First-principles data

Task: estimate the LDA result for BiIn3Li (P4mm, #99) (compare: mixture).
Answer: calculated band gap in LDA 0.00 eV

Q: What does LDA give for Cu3SrSi (P4/nmm, #129) (compare: elements)?
A: The calculated band gap in LDA is 0.00 eV.

Q: What does LDA give for TlSe-type In0.5Ga0.5Te (I4/mcm, #140) (compare: elements)?
A: The calculated band gap in LDA is 0.00 eV.

Task: estimate the LDA result for Dy3BiGe3S12 (R3c) (compare: mixture) (remark: 4f levels left out).
Answer: calculated band gap in LDA 1.84 eV